| crystal | case | method | remark | log10(kf/s⁻¹) at 200 °C, per site at unit coverages | log10(kf/s⁻¹) at 300 °C, per site at unit coverages | log10(kf/s⁻¹) at 400 °C, per site at unit coverages |
|---|---|---|---|---|---|---|
| silicon-assisted abstraction RhF6* + Si* → RhF5* + SiF* on Rh(111) precovered with 9.9 Si per nm² | in-plane cell area 1.01 nm² | harmonic transition-state theory on rev-vdW-DF2 | this method missed its lab check on clean surfaces' barriers; an adsorbed state may be short-lived; it may split as it lands; the surface itself rearranges; only an estimate, as no saddle converged; may be too fast, as any rise to the separated fragments isn't counted | 5.5 | 6.7 | 7.6 |